Computed values

## Zr2NiGe in P21/m, #11
DFT (r2SCAN) results
formation energy from the elements: -0.70 eV/atom